Simulation summary

| crystal | case | functional | theoretical band-gap energy [eV] | measured |
|---|---|---|---|---|
| zinc-blende aluminum antimonide | +2% equibiaxial strain in (111), other strain components zero | DFT (r2SCAN) | 1.29 | unstrained AlSb (cubic, F-43m): band gap 1.62 eV (298 K) |